Within r2SCAN on HSE06 geometries, the Taᵢ defect in Si (charge +2, spin 3/2, about Td symmetry, nucleus: Si with 4 Si at 2.35 to 2.36 Å, 4.54 Å from the atom with the most spin, mean of 12 alike) (remark: sensitive to the k-mesh; the isotropic part lacks core polarization) is found to have a Fermi-contact hyperfine coupling a for silicon-29 of -2.43 MHz and a ²⁹Si dipolar hyperfine coupling T (A∥ = a_iso + 2T) of 0.17 MHz. Within PBEsol on HSE06 geometries, B on Si's site next to Ge on Si's site in α-quartz SiO2 (P3221) (charge +1, spin 1, about C1 symmetry, nucleus: Si with 4 O at 1.59 to 1.69 Å, 1.69 Å from the atom with the most spin) (remark: HSE06, which gave the structure, may spread the hole too far; the isotropic part lacks core polarization) is found to have a Fermi-contact hyperfine coupling a for silicon-29 of 8.65 MHz and a ²⁹Si dipolar hyperfine coupling T (A∥ = a_iso + 2T) of -0.30 MHz. A nearest-neighbor Cl_C–V_C pair in 4H-SiC (4H polytype, charge +2, spin 1/2, on the quasi-cubic site of C and the quasi-cubic site of C, about C1 symmetry, nucleus: Si with 4 C at 1.88 to 1.89 Å, 6.25 Å from the atom with the most spin) was studied in r2SCAN on HSE06 geometries (remark: the isotropic part lacks core polarization), where its Fermi-contact hyperfine coupling a for silicon-29 equals -17.1 MHz and its ²⁹Si dipolar hyperfine coupling T (A∥ = a_iso + 2T) equals -2.50 MHz. The Si_N defect in beta-Si₃N₄ (charge 0, spin 1/2, on the N site with 3 Si at a mean 1.73 Å, about C3h symmetry, nucleus: Si with 3 Si at 2.12 Å, part of the defect and with the most spin) was studied in PBEsol on HSE06 geometries (remark: this charge is never the stable one; the isotropic part lacks core polarization), where its Fermi-contact hyperfine coupling a for silicon-29 equals -67.6 MHz and its ²⁹Si dipolar hyperfine coupling T (A∥ = a_iso + 2T) equals -74.2 MHz.